Simulation summary

Q: What does r²SCAN with HSE06's shift give for glassy BAlSiOxNy (B:Al:Si = 41:33:26, O:N = 75:25) (remark: a learned potential made the glass)?
A: The theoretical Tauc gap is 5.57 eV and the RI at 633 nm is 1.632.